Simulation summary

## P-4m2 phase of GaAlAs2 with beryllium substituted for 6.25% of its aluminum atoms (6.8×10²⁰ dopants per cm³), ordered alloy, periodic array of neutral dopants, at the undoped r2SCAN lattice, no spin-orbit coupling
r2SCAN results
remark: not checked against measurements
energy of the conduction valley at Γ relative to the band edge (undoped host): 0.074 eV
change on doping in the energy of the conduction valley at Γ relative to the band edge: 0.007 eV
energy of the conduction valley at 0.94 of the way from Γ to M relative to the band edge (undoped host): 0.304 eV
change on doping in the energy of the conduction valley at 0.94 of the way from Γ to M relative to the band edge: 0.013 eV